First-principles data

Within DFT (PBEsol), NaAg2Sb [Fm-3m] is found to have a mean atomic volume of 20.0 Å³/atom.